| Compound | Symmetry | Functional | Phonon contribution to the Helmholtz free energy (T = 50 K) [meV per atom] | Phonon contribution to the Helmholtz free energy (T = 100 K) [meV per atom] | Phonon contribution to the Helmholtz free energy (T = 200 K) [meV per atom] | Phonon contribution to the Helmholtz free energy (T = 298 K) [meV per atom] | Phonon contribution to the Helmholtz free energy (T = 600 K) [meV per atom] | Phonon contribution to the Helmholtz free energy (T = 1000 K) [meV per atom] |
|---|---|---|---|---|---|---|---|---|
| Ca10(AsO4)6Se | P-3 | DFT-r2SCAN | 67 | 65 | 54 | 36 | -56 | -233 |
| Pb3Zn3WO14P2 | P321 | DFT-r2SCAN | 69 | 66 | 52 | 30 | -71 | -259 |